Calculated properties

| Compound | Space group | Method | Remark | Result |
|---|---|---|---|---|
| pyrochlore Dy2Mn2O7 | - | r²SCAN | 4f moments left out | maximum local magnetic moment 2.58 μB; magnetization 0.58 T; FM stabilisation energy against the most favourable competing order 1 meV per magnetic atom |
| Pt5Ag | Pmmn, orthorhombic | r²SCAN | the magnetic order is undecided | maximum local magnetic moment 0.20 μB; magnetization 0.10 T; absolute DOS spin polarization at E_F 12 %; FM stabilisation energy against the most favourable competing order 0.0 meV per magnetic atom |
| Ni7Zn4Te2 | P4mm, tetragonal | r²SCAN | the magnetic order is undecided | maximum local magnetic moment 0.19 μB; magnetization 0.00 T; absolute DOS spin polarization at E_F 0.00 %; FM stabilisation energy against the most favourable competing order 0.0 meV per magnetic atom |
| LiMgMnIn13GaAs16 | C2, monoclinic | r2SCAN+rVV10 | - | maximum local magnetic moment 4.00 μB; magnetization 0.05 T; absolute DOS spin polarization at E_F 66 %; FM stabilisation energy against the most favourable competing order 45 meV per magnetic atom |
| Ti11MoSn6 | P-31m, trigonal | r²SCAN | - | maximum local magnetic moment 0.90 μB; magnetization 0.00 T; absolute DOS spin polarization at E_F 0.00 %; FM stabilisation energy against the most favourable competing order -15 meV per magnetic atom |
| CaNi5Pt42 | C2/m, monoclinic | r²SCAN | the magnetic order is undecided | maximum local magnetic moment 1.29 μB; magnetization 0.00 T; absolute DOS spin polarization at E_F 0.00 %; FM stabilisation energy against the most favourable competing order -2 meV per magnetic atom |
| CuB2O4 (copper metaborate) | P21/c, monoclinic | r²SCAN | - | maximum local magnetic moment 0.67 μB; magnetization 0.00 T; FM stabilisation energy against the most favourable competing order -38 meV per magnetic atom |
| Bi23MoSe30S6 | Cm, monoclinic | r2SCAN+rVV10 | the magnetic order is undecided | maximum local magnetic moment 2.02 μB; magnetization 0.02 T; FM stabilisation energy against the most favourable competing order -1 meV per magnetic atom |